Simulation summary

We ran PBE on the Au contact to GaP(110) with 1 monolayers of interfacial AlP and found that its electron Schottky barrier is 1.66 eV, its work of separation is 1.81 J m-2 and its index of interface behaviour S is 0.11. When the Pt overlayer separated from the (110) face of GaP by 2 silicon planes is calculated with LDA, the electron Schottky barrier is 1.50 eV, the log₁₀ D(E_midgap) is 13.85 per eV and cm² and the work of separation is 2.73 J m-2. We ran LDA on Pt/H/GaP(110) and found that its electron Schottky barrier is 1.45 eV, its log₁₀ D(E_midgap) is 14.51 per eV and cm², its work of separation is 2.93 J m-2 and its index of interface behaviour S is 0.22. We ran LDA on the Ir contact to GaP(110) with 1 monolayers of interfacial BeTe and found that its electron Schottky barrier is 1.22 eV, its work of separation is 2.04 J m-2 and its index of interface behaviour S is 0.29. When CoSi2 on Si, type B, 1/3 Al in plane 1, doped to 1.5 × 10²⁰ cm⁻³ is calculated with PBE, the electron Schottky barrier is 0.481 eV, the work of separation is 2.76 J m-2, the Fermi-level depth (in the slab's own bands) is 0.00 eV, the log10 of the n-type contact resistance-area product is -8.30 Ω cm² and the decimal logarithm of the specific contact resistivity ρc on the p-doped semiconductor is -8.80 Ω cm². When the type-A NiSi2/Si interface with Pt first and a doping concentration of 2 × 10²⁰ cm⁻³ is calculated with LDA, the electron Schottky barrier is 0.236 eV, the work of separation is 2.36 J m-2, the Fermi-level depth (in the slab's own bands) is 0.00 eV, the log10 of the n-type contact resistance-area product is -9.00 Ω cm² and the decimal logarithm of the specific contact resistivity ρc on the p-doped semiconductor is -8.71 Ω cm². We ran LDA on the Ir contact to GaAs(110) with 3 monolayers of interfacial AlP and found that its electron Schottky barrier is 1.22 eV, its log₁₀ D(E_midgap) is 13.26 per eV and cm² and its work of separation is 2.30 J m-2. When Zr3Si5-contacted silicon at a doping level of 3×10²⁰/cm³ is calculated with LDA, the electron Schottky barrier is -0.106 eV, the work of separation is 2.66 J m-2, the Fermi-level depth (in the slab's own bands) is 0.11 eV and the decimal logarithm of the specific contact resistivity ρc on the p-doped semiconductor is -8.39 Ω cm².